TaPd2 on GaAs(001) was studied in r2SCAN with HSE06 band edges (remark: this method failed its lab check), where its n-type barrier height equals 0.59 eV and its p-type barrier height equals 0.64 eV.